According to DD-PBE0, interstitial H at the Σ3 (111)[1-10] symmetric tilt grain boundary in diamond-cubic Si (in charge state +1, with 1.16 nm² of boundary area per solute atom) (remark: not checked against measurements; no finite-size charge correction) has a solute trapping energy at the most stable trap site relative to an interstitial site in bulk Si, negative if trapped of -0.08 eV.